DFT results

| compound | space group | method | K$_0$ [GPa] |
|---|---|---|---|
| tetragonal Ir3 P3 Pt5 | I4$_1$md | r2SCAN meta-GGA | 259 |
| rhombohedral Mg10 Sb2 Te7 | R$\bar{3}$m | r2SCAN+rVV10 | 50 |
| trigonal Ge1 O6 Pb2 | P321 | r2SCAN meta-GGA | 161 |
| Nb5Ge4 | P1 | r2SCAN meta-GGA | 170 |
| Mo16Co15Ga16 | I-43m | r2SCAN meta-GGA | 196 |
| rhombohedral Br1 C7 Ga4 Sc2 Zr10 | R$\bar{3}$m | DFT (PBEsol) | 137 |
| tetragonal Al4 Co1 Ga1 Zr1 | P4/mmm | r2SCAN meta-GGA | 121 |
| orthorhombic Ba2 Ga1 Sc1 Se5 | Cmc2$_1$ | r2SCAN meta-GGA | 40 |
| orthorhombic Hg1 In1 P1 Se1 | Pmn2$_1$ | r2SCAN meta-GGA | 55 |
| rhombohedral Cd1 O14 Pb3 Ru4 | R$\bar{3}$m | r2SCAN+U | 170 |
| triclinic I1 Pd7 Ti1 | P$\bar{1}$ | r2SCAN+rVV10 | 80 |
| monoclinic Hf12 Mo4 N24 Sc7 Zr1 | C2 | r2SCAN meta-GGA | 265 |